rhombohedral lanthanum aluminum oxide (R$\bar{3}$c), nitrogen–silicon complex (N$_{O}$–Si$_{Al}$), lowest-energy configuration for each charge state; r²SCAN (remark: rough, as the host's stress is far from linear; not checked against measurements); pressure coefficient of the transition level's height above the valence band (+1/0) -3 meV/GPa; pressure coefficient of the transition level's depth below the conduction band (+1/0) -3 meV/GPa